Relaxed structures from a DFT study of interstitial B at the 30° Shockley partial in C (Fd-3m)

They can include metastable forms and reference structures, such as a clean host or a free molecule. Learned potentials proposed many of the starting structures, and made any amorphous part.

The defect in the dipole's cell (BC576, net moment 1 μB), relaxed in r2SCAN:
577
Lattice="13.4648 -12.3769 0.6472 12.7765 12.3769 -0.4994 0 0 10.0687" pbc="T T T"
C 7.848 5.932 -0.194
C 10.809 3.858 -0.062
C 16.62 4.377 -0.059
C 12.25 5.915 -0.062
C 16.609 5.909 -0.076
C 13.707 6.424 -0.052
C 18.054 6.426 -0.116
C 9.314 6.455 -0.137
C 9.321 8.026 -0.137
C 10.802 8.51 -0.072
C 9.4 1.786 -0.025
C 13.772 1.8 0.021
C 10.845 2.314 -0.017
C 15.209 2.317 0.005
C 15.179 3.858 -0.033
C 12.263 4.372 -0.046
C 13.715 7.964 -0.043
C 15.168 8.47 -0.046
C 15.193 10.01 -0.013
C 10.838 10.054 -0.031
C 12.326 10.556 0.011
C 8.115 -0.292 0.135
C 12.394 -0.261 0.091
C 9.506 0.239 0.078
C 13.826 0.256 0.075
C 8.139 -1.854 0.21
C 16.82 -1.796 0.181
C 6.734 -3.944 0.319
C 6.733 -2.457 0.307
C 19.763 -2.263 0.317
C 5.278 -4.433 0.38
C 19.818 -3.828 0.356
C 3.852 -1.861 0.466
B 21.277 -1.741 0.469
C 3.889 -0.282 0.557
C 2.512 0.252 0.618
C 2.635 1.817 0.738
C 25.901 -0.255 0.756
C 24.499 0.287 0.786
C 4.133 2.318 0.801
C 4.161 3.864 0.86
C 21.672 2.4 1.033
C 21.682 3.92 1.031
C 5.642 4.362 0.971
C 7.114 6.457 1.027
C 8.604 3.849 1.13
C 18.781 4.418 1.144
C 10.054 5.928 1.147
C 18.777 5.933 1.126
C 6.026 -0.437 1.202
C 21.277 -0.088 1.157
C 7.182 1.747 1.152
C 20.203 1.928 1.209
C 8.636 2.299 1.183
C 17.365 2.34 1.24
C 12.999 3.857 1.227
C 17.345 3.878 1.197
C 10.065 4.375 1.167
C 14.446 4.37 1.222
C 14.434 5.909 1.207
C 11.519 6.435 1.184
C 15.882 6.42 1.192
C 11.529 7.981 1.195
C 15.887 7.953 1.196
C 12.996 8.484 1.221
C 14.562 -0.257 1.35
C 11.654 0.254 1.339
C 15.985 0.263 1.335
C 11.59 1.798 1.269
C 15.938 1.809 1.274
C 13.033 2.315 1.265
C 13.033 10.026 1.26
C 14.494 10.538 1.27
C 11.776 -10.521 1.387
C 13.224 -10.017 1.388
C 13.249 -8.475 1.432
C 14.706 -7.97 1.447
C 13.227 -3.858 1.446
C 13.191 -2.318 1.415
C 10.284 -1.814 1.423
C 14.629 -1.802 1.409
C 10.224 -0.27 1.364
C 18.821 -0.216 1.399
C 7.346 0.204 1.352
C 10.356 -7.949 1.483
C 10.353 -6.421 1.49
C 14.711 -6.428 1.466
C 11.8 -5.908 1.466
C 16.171 -5.92 1.495
C 11.784 -4.373 1.457
C 16.156 -4.374 1.487
C 8.883 -3.882 1.503
C 17.614 -3.854 1.524
C 8.858 -2.345 1.469
C 17.568 -2.307 1.491
C 19.012 -1.759 1.514
C 19.112 -6.448 1.61
C 7.453 -5.935 1.574
C 7.447 -4.417 1.565
C 6.008 -1.91 1.553
C 20.58 -4.346 1.659
C 4.555 -3.92 1.661
C 4.572 -2.395 1.673
C 20.085 0.46 1.697
C 22.062 -3.829 1.753
C 22.119 -2.259 1.823
C 4.74 0.213 1.792
C 23.605 -1.797 1.888
C 1.794 -0.27 1.858
C 0.383 0.263 1.89
C 23.723 -0.235 2.001
C 22.329 0.327 2.123
C 4.867 1.766 2.056
C 22.392 1.885 2.226
C 6.385 2.249 2.299
C 6.383 3.826 2.279
C 7.855 4.36 2.346
C 20.956 4.432 2.317
C 7.851 5.925 2.322
C 19.488 2.474 2.434
C 19.494 3.951 2.396
C 16.608 5.912 2.444
C 9.32 6.441 2.382
C 18.054 6.431 2.406
C 9.332 7.997 2.387
C 10.81 8.498 2.449
C 9.392 1.785 2.495
C 13.772 1.801 2.541
C 18.076 1.852 2.509
C 10.842 2.312 2.501
C 15.207 2.32 2.526
C 10.807 3.857 2.454
C 15.178 3.86 2.487
C 12.262 4.372 2.471
C 16.618 4.38 2.462
C 12.251 5.915 2.455
C 13.708 6.424 2.465
C 13.717 7.965 2.474
C 15.173 8.472 2.471
C 10.856 10.043 2.496
C 15.205 10.014 2.502
C 12.327 10.55 2.533
C 13.927 -10.545 2.628
C 12.398 -0.259 2.61
C 16.693 -0.247 2.628
C 9.466 0.241 2.609
C 13.827 0.257 2.596
C 18.071 0.28 2.6
C 11.059 -10.001 2.68
C 15.394 -10.033 2.653
C 11.075 -8.466 2.717
C 15.427 -8.49 2.705
C 12.525 -7.96 2.703
C 12.527 -6.423 2.719
C 13.979 -5.913 2.721
C 13.963 -4.373 2.714
C 11.052 -3.863 2.716
C 15.413 -3.86 2.725
C 11.02 -2.324 2.684
C 15.371 -2.319 2.693
C 8.117 -1.835 2.732
C 12.453 -1.804 2.662
C 16.81 -1.795 2.704
C 8.023 -0.3 2.663
C 16.899 -7.988 2.752
C 8.18 -6.433 2.811
C 16.907 -6.436 2.771
C 9.625 -5.914 2.763
C 18.377 -5.924 2.833
C 9.614 -4.385 2.75
C 18.37 -4.362 2.816
C 6.714 -3.9 2.841
C 6.7 -2.355 2.828
C 5.274 -4.422 2.901
C 19.846 -3.828 2.875
C 19.843 -2.259 2.858
C 3.886 -1.861 2.981
C 21.399 -1.766 3.079
C 3.994 -0.303 3.062
C 2.557 0.245 3.118
C 2.646 1.811 3.25
C 25.876 -0.259 3.268
C 21.582 -0.201 3.332
C 24.46 0.276 3.298
C 20.227 0.449 3.262
C 4.137 2.309 3.313
C 4.164 3.86 3.374
C 21.676 2.412 3.521
C 21.685 3.925 3.543
C 5.643 4.358 3.486
C 7.115 6.446 3.544
C 20.244 1.92 3.61
C 8.6 3.843 3.648
C 7.16 1.739 3.679
C 8.629 2.292 3.703
C 13 3.857 3.745
C 17.347 3.877 3.723
C 10.065 4.368 3.686
C 14.446 4.37 3.741
C 18.783 4.413 3.675
C 10.056 5.917 3.666
C 14.434 5.908 3.725
C 18.779 5.931 3.655
C 11.521 6.429 3.703
C 15.882 6.419 3.712
C 11.533 7.974 3.714
C 15.885 7.95 3.716
C 12.998 8.482 3.739
C 18.933 -0.211 3.821
C 11.657 0.254 3.85
C 11.592 1.798 3.786
C 15.94 1.809 3.799
C 13.033 2.315 3.784
C 17.367 2.339 3.765
C 13.036 10.025 3.777
C 14.496 10.537 3.785
C 11.758 -10.534 3.903
C 13.213 -10.022 3.903
C 13.242 -8.48 3.949
C 13.19 -2.318 3.934
C 10.285 -1.814 3.935
C 14.628 -1.803 3.929
C 10.231 -0.269 3.873
C 14.561 -0.257 3.878
C 7.27 0.201 3.936
C 15.984 0.262 3.865
C 10.353 -7.951 3.998
C 14.703 -7.972 3.964
C 10.353 -6.422 4.007
C 14.71 -6.429 3.983
C 11.798 -5.91 3.984
C 16.172 -5.919 4.012
C 11.783 -4.374 3.975
C 16.159 -4.372 4.002
C 8.883 -3.882 4.015
C 13.226 -3.859 3.964
C 17.623 -3.851 4.037
C 8.859 -2.345 3.981
C 17.589 -2.301 3.996
C 19.062 -1.752 4.018
C 19.113 -6.453 4.125
C 7.453 -5.936 4.086
C 7.447 -4.417 4.074
C 20.586 -4.366 4.178
C 4.551 -3.923 4.186
C 4.562 -2.403 4.21
C 5.983 -1.908 4.163
C 22.072 -3.871 4.276
C 22.108 -2.33 4.319
C 23.608 -1.815 4.405
C 1.797 -0.272 4.362
C 4.662 0.218 4.374
C 0.376 0.26 4.394
C 5.972 -0.435 4.525
C 23.717 -0.249 4.529
C 22.301 0.298 4.558
C 4.846 1.774 4.584
C 22.373 1.858 4.717
C 6.378 2.259 4.82
C 6.379 3.827 4.798
C 20.961 4.416 4.832
C 7.85 5.918 4.841
C 19.545 2.333 4.937
C 19.525 3.884 4.911
C 7.854 4.357 4.864
C 9.322 6.431 4.902
C 18.054 6.424 4.926
C 9.332 7.977 4.906
C 9.4 1.786 5.01
C 18.121 1.819 5.017
C 10.845 2.313 5.018
C 15.211 2.318 5.046
C 10.809 3.856 4.973
C 15.18 3.858 5.007
C 12.263 4.371 4.989
C 16.621 4.376 4.982
C 12.252 5.913 4.974
C 16.609 5.909 4.963
C 13.708 6.422 4.984
C 13.716 7.962 4.993
C 10.81 8.49 4.969
C 15.168 8.469 4.989
C 10.85 10.034 5.014
C 15.194 10.009 5.021
C 12.329 10.547 5.05
C 13.922 -10.549 5.14
C 12.393 -0.261 5.13
C 16.761 -0.252 5.125
C 9.506 0.239 5.114
C 13.826 0.256 5.117
C 18.204 0.281 5.086
C 13.773 1.8 5.061
C 11.046 -10.014 5.191
C 15.393 -10.037 5.166
C 11.069 -8.474 5.232
C 15.426 -8.493 5.219
C 12.521 -7.965 5.219
C 12.525 -6.426 5.235
C 13.978 -5.915 5.237
C 13.964 -4.373 5.23
C 11.05 -3.864 5.234
C 15.416 -3.86 5.24
C 11.017 -2.324 5.202
C 15.379 -2.317 5.204
C 8.139 -1.854 5.245
C 12.451 -1.804 5.18
C 16.829 -1.796 5.211
C 8.115 -0.292 5.17
C 16.899 -7.991 5.267
C 8.179 -6.437 5.329
C 16.906 -6.44 5.286
C 9.624 -5.918 5.28
C 18.376 -5.929 5.348
C 9.611 -4.386 5.268
C 18.369 -4.368 5.33
C 6.733 -2.457 5.342
C 5.278 -4.434 5.42
C 6.733 -3.944 5.356
C 19.844 -3.839 5.387
C 19.84 -2.268 5.362
C 3.852 -1.862 5.5
C 21.395 -1.799 5.537
C 3.889 -0.283 5.589
C 2.511 0.25 5.649
C 21.591 -0.249 5.714
C 25.88 -0.262 5.785
C 24.456 0.267 5.817
C 2.635 1.815 5.771
C 4.132 2.316 5.834
C 4.16 3.862 5.893
C 21.681 2.38 6.043
C 5.64 4.357 6.004
C 21.685 3.905 6.058
C 7.111 6.442 6.061
C 6.026 -0.437 6.236
C 7.182 1.746 6.187
C 20.274 1.832 6.203
C 8.636 2.298 6.219
C 8.604 3.846 6.166
C 17.358 3.863 6.235
C 10.066 4.37 6.206
C 18.797 4.385 6.184
C 10.056 5.918 6.187
C 14.435 5.908 6.243
C 18.786 5.916 6.166
C 11.521 6.429 6.223
C 15.884 6.419 6.229
C 11.533 7.974 6.233
C 15.887 7.952 6.232
C 11.59 1.797 6.306
C 15.957 1.803 6.311
C 13.034 2.314 6.302
C 17.391 2.324 6.276
C 13 3.856 6.263
C 14.448 4.369 6.259
C 12.999 8.481 6.257
C 13.039 10.023 6.295
C 14.497 10.537 6.303
C 11.755 -10.541 6.415
C 13.213 -10.027 6.417
C 13.193 -2.318 6.448
C 14.635 -1.802 6.442
C 10.224 -0.27 6.4
C 14.58 -0.259 6.387
C 18.934 -0.248 6.372
C 7.346 0.203 6.386
C 11.654 0.253 6.375
C 16.02 0.26 6.37
C 20.329 0.286 6.377
C 13.241 -8.483 6.464
C 10.352 -7.96 6.514
C 14.702 -7.975 6.479
C 10.352 -6.428 6.523
C 14.709 -6.432 6.499
C 11.798 -5.912 6.5
C 16.17 -5.923 6.528
C 11.783 -4.375 6.491
C 16.156 -4.377 6.517
C 8.883 -3.883 6.538
C 13.228 -3.859 6.479
C 8.857 -2.345 6.504
C 17.579 -2.316 6.505
C 10.283 -1.815 6.458
C 19.031 -1.788 6.53
C 19.11 -6.456 6.644
C 7.455 -5.941 6.611
C 7.447 -4.42 6.601
C 17.615 -3.861 6.551
C 6.008 -1.91 6.587
C 20.576 -4.375 6.694
C 4.556 -3.92 6.697
C 4.572 -2.395 6.708
C 22.062 -3.879 6.783
C 22.075 -2.345 6.791
C 4.74 0.213 6.825
C 23.597 -1.819 6.922
C 1.797 -0.271 6.884
C 0.387 0.261 6.914
C 22.333 0.293 7.047
C 23.723 -0.262 7.066
C 4.866 1.765 7.09
C 22.398 1.851 7.233
C 6.385 2.249 7.334
C 6.382 3.825 7.314
C 20.964 4.41 7.347
C 19.526 3.884 7.43
C 7.854 4.359 7.383
C 7.848 5.924 7.36
C 9.319 6.44 7.421
C 18.058 6.423 7.438
C 9.326 7.995 7.42
C 9.391 1.784 7.53
C 18.124 1.815 7.541
C 10.842 2.311 7.537
C 19.546 2.35 7.471
C 10.807 3.856 7.491
C 15.183 3.856 7.521
C 12.263 4.371 7.507
C 16.626 4.372 7.495
C 12.251 5.914 7.492
C 16.612 5.907 7.477
C 13.708 6.424 7.501
C 13.717 7.965 7.51
C 10.807 8.497 7.486
C 15.173 8.473 7.506
C 10.852 10.042 7.524
C 15.207 10.015 7.536
C 12.402 -0.26 7.643
C 9.466 0.241 7.644
C 13.836 0.255 7.628
C 18.193 0.271 7.625
C 13.778 1.799 7.574
C 15.217 2.315 7.558
C 12.333 10.55 7.561
C 13.927 -10.547 7.656
C 11.059 -10.013 7.707
C 15.393 -10.034 7.683
C 11.074 -8.474 7.748
C 15.426 -8.492 7.737
C 12.524 -7.963 7.735
C 13.964 -4.373 7.746
C 11.052 -3.865 7.75
C 11.021 -2.325 7.717
C 15.379 -2.318 7.72
C 12.455 -1.805 7.695
C 16.825 -1.8 7.728
C 8.023 -0.3 7.698
C 16.76 -0.255 7.652
C 21.051 -0.237 7.677
C 16.897 -7.991 7.785
C 8.182 -6.445 7.844
C 12.526 -6.425 7.752
C 16.903 -6.442 7.804
C 9.626 -5.92 7.796
C 13.979 -5.914 7.754
C 9.613 -4.388 7.784
C 18.357 -4.38 7.848
C 15.415 -3.861 7.757
C 8.116 -1.836 7.766
C 18.369 -5.933 7.866
C 5.276 -4.425 7.934
C 6.715 -3.902 7.875
C 19.818 -3.855 7.903
C 6.7 -2.356 7.863
C 19.788 -2.311 7.861
C 21.253 -1.781 7.913
C 3.887 -1.86 8.015
C 3.994 -0.302 8.096
C 2.559 0.246 8.15
C 25.906 -0.258 8.292
C 24.515 0.278 8.317
C 2.646 1.811 8.283
C 4.137 2.309 8.347
C 4.163 3.86 8.408
C 5.642 4.359 8.521
C 21.697 2.394 8.564
C 21.69 3.914 8.576
C 7.112 6.455 8.58
C 7.16 1.739 8.714
C 20.28 1.862 8.728
C 8.629 2.293 8.738
C 8.599 3.846 8.684
C 17.355 3.865 8.75
C 10.063 4.372 8.723
C 18.793 4.391 8.699
C 10.053 5.925 8.703
C 18.784 5.919 8.679
C 11.519 6.433 8.739
C 15.882 6.418 8.743
C 11.529 7.979 8.749
C 15.885 7.95 8.749
C 11.592 1.798 8.819
C 15.951 1.803 8.826
C 13.035 2.314 8.816
C 17.382 2.326 8.793
C 13 3.856 8.778
C 14.448 4.369 8.773
C 14.435 5.907 8.758
C 12.997 8.484 8.773
C 13.036 10.028 8.809
C 14.497 10.539 8.818
C 11.779 -10.526 8.928
C 13.224 -10.017 8.932
C 10.231 -0.269 8.906
C 14.574 -0.259 8.903
C 18.933 -0.238 8.935
C 11.658 0.253 8.882
C 16.008 0.259 8.888
C 20.345 0.323 8.861
C 13.248 -8.476 8.981
C 10.358 -7.952 9.031
C 14.705 -7.97 8.997
C 10.354 -6.423 9.04
C 14.71 -6.428 9.017
C 11.8 -5.909 9.017
C 16.17 -5.921 9.046
C 11.784 -4.373 9.008
C 16.155 -4.376 9.037
C 8.884 -3.884 9.048
C 13.228 -3.858 8.997
C 8.86 -2.346 9.015
C 13.193 -2.318 8.965
C 17.572 -2.311 9.025
C 10.285 -1.815 8.968
C 14.633 -1.802 8.959
C 7.27 0.202 8.971
C 7.455 -5.942 9.117
C 7.448 -4.421 9.106
C 17.612 -3.859 9.071
C 19.02 -1.783 9.058
C 19.11 -6.451 9.161
C 20.57 -4.35 9.21
C 4.552 -3.923 9.218
C 4.562 -2.402 9.243
C 5.983 -1.908 9.197
C 22.049 -3.82 9.281
C 22.078 -2.229 9.254
C 23.594 -1.779 9.41
C 1.805 -0.27 9.397
C 4.662 0.219 9.409
C 0.392 0.264 9.427
C 23.8 -0.224 9.542
C 5.972 -0.435 9.559
C 22.568 0.483 9.561
C 4.846 1.775 9.619
C 22.458 1.924 9.769
C 6.38 3.831 9.832
C 21.331 -0.064 9.892
C 6.378 2.261 9.854
C 19.516 3.898 9.947
C 7.854 4.364 9.899
C 20.96 4.416 9.867
C 19.526 2.364 9.994
C 18.106 1.825 10.057
C 13.93 -10.545 10.173
C 11.092 -9.963 10.231
C 15.396 -10.035 10.2
C 11.018 -2.324 10.235
C 15.376 -2.317 10.241
C 12.452 -1.804 10.212
C 16.74 -0.251 10.168
C 18.165 0.281 10.151
C 15.428 -8.491 10.253
C 11.092 -8.449 10.268
C 16.899 -7.991 10.302
C 12.534 -7.949 10.255
C 12.532 -6.417 10.27
C 16.905 -6.44 10.322
C 9.625 -5.917 10.314
C 13.982 -5.91 10.272
C 9.611 -4.385 10.301
C 13.965 -4.371 10.265
C 11.05 -3.863 10.267
C 15.415 -3.859 10.276
C 8.179 -6.437 10.361
C 18.371 -5.928 10.385
C 18.36 -4.371 10.368
